DFT results

formula, space group, theory, result
C13H17FO2, C2, r2SCAN+rVV10, mh* (∥ b) 25 m0
Sr3V2O3S4, P6_3, r2SCAN, VB effective density of states at room temperature 4.1e+20 cm^-3; VB1–VB2 splitting in the spin channel of the VBM 0.00 eV; energy distance to the opposite-spin VBM 0.78 eV